Calculated properties

## Rb2ZnCoF6 (#225)
r2SCAN+U results
zz component of the F electric-field-gradient tensor in its principal axis system: 9.81 ×10²¹ V/m²
asymmetry parameter of the electric field gradient at F: 0.07

## La3ZnAl2 (#123)
DFT (r2SCAN) results
zz component of the Zn electric-field-gradient tensor in its principal axis system: 0.82 ×10²¹ V/m²
asymmetry parameter of the electric field gradient at Zn: 0.00
modulus of the zinc nuclear quadrupole coupling e²Qq/h: 2.40 MHz
highest zero-field quadrupole resonance frequency of the Zn nuclei: 0.721 MHz
zz component of the Al electric-field-gradient tensor in its principal axis system: -0.96 ×10²¹ V/m²
asymmetry parameter of the electric field gradient at Al: 0.00